Simulation summary

## AgGaOS (space group P3m1)
PBE results
mean density of states in a window of roughly ±0.2 eV centred on E_F: 0.383 states/eV per atom